Computed values

With r2SCAN, we obtain for Ta3VN5 (No. 8) a volume of 10.8 Å3/atom.

Calculations on 2H delafossite CuCrO2 (udud magnetic order) with AM05 yield a computed E_gap of 0.99 eV. As measured, CuCrO2 (R-3m) has a band gap of 3.2 eV.

With HISS, we obtain for pyrite-type PtN2 (-0.8% equibiaxial strain in (001)) (remark: doubtful) a CBM effective mass of 0.62 m_0.

With MACE-MPA-0 (machine-learned potential), we obtain for Y2MnNi4P3 (No. 115) (remark: without LO-TO splitting) a highest phonon wavenumber at q = 0 (without LO–TO splitting) of 359 cm⁻¹.

With PBEsol, we obtain for ordered Mg3PdAl0.5Ga0.5 (No. 25) an electronic density of states near the Fermi level (within about 0.2 eV) of 0.363 states/eV per atom.

Calculations on Ba3P2O2Se6 (No. 164) (in the Ba3P2O2S6 lattice) with evGW0@r²SCAN yield a computed E_gap of 2.27 eV.

Calculations on CaRhCoP2 (I-4m2) (at 16 GPa) with PBEsol yield a magnetic moment of 0.00 Bohr magnetons per atom.

Calculations on Sr2NiCuP2 (No. 187) with r2SCAN yield a compression modulus of 79 GPa.